Computed values

## FeBi2SnO6 [P21/c]
GGA-PBEsol results
minimum optical phonon frequency ω_min at the Γ point (imaginary modes negative): 49.38 cm⁻¹